Crystal & Space group & Case & Method & Remark & Result \\
\hline
Cs₂RuCl₆ & Fm-3m & uniaxially strained by -0.75% along [001] & PBE & - & highest spin magnetic moment among all atomic sites 1.343 Bohr magnetons \\
SnPbGe₂ & P-4m2 & uniaxially strained by -1% along [001] & PBEsol & - & ⟨ε_⊥⟩ 0.339 % \\
Mg₃Zn₂O₅ & C2/m & uniaxially strained by +3% along [001] & PBE & - & computed smallest valence-to-conduction band gap at the same k-point 2.655 eV \\
MgZn₃Te₄ & P6₃mc & at the lattice parameters of Zn₃CdTe₄ & LDA & - & CBM effective mass 0.10 m₀ \\
Sn₅STe₄ & I4/mmm & - & PBE & - & volume 31 Å³/atom \\
RuCo₂Cu & Imm2 & - & SCAN & - & N(E) within ~0.2 eV of E_F 0.747 states/eV per atom; average v_F 3.049 10⁵ m/s; electron spin polarization in an energy window around E_F -49.65 %; highest spin magnetic moment among all atomic sites 1.884 Bohr magnetons \\
Sr₃CdFe₂O₆ & C2/m & (100) in-plane biaxial strain of +1.6% & PBE & - & N(E) within ~0.4 eV of E_F 0.322 states/eV per atom; electron spin polarization in an energy window around E_F -54.05 %; highest spin magnetic moment among all atomic sites 3.027 Bohr magnetons; strain energy E_s 4.351 meV/atom; mean in-plane stress (negative in compression) 3.127 GPa \\
Hf₅SnN₆ & C2/m & (010) in-plane biaxial strain of +2.4% & PBEsol & - & N(E) within ~0.4 eV of E_F 0.288 states/eV per atom; strain energy E_s 17.84 meV/atom; mean in-plane stress (negative in compression) 9.640 GPa \\
Zn₆S₃SeTe₂ & P3m1 & - & PBE & - & a 4.064 Å; lattice parameter c 19.94 Å; ρ 4.790 g/cm3; ⟨d_NN⟩ 2.444 Å \\
Fe₂PtNi & P2/m & - & WC & doubtful: it includes the strain energy of another functional's geometry & ΔH_f -0.1 eV per atom \\
Al₃P₂As & Imm2 & uniaxially strained by -2.25% along [001] & PBEsol & - & distance from P to its farthest first-shell neighbor 2.374 Å; ⟨ε_⊥⟩ 0.784 % \\
InGaN₂ & Cm & - & GFN1-xTB (tight binding) & - & volume 15 Å³/atom \\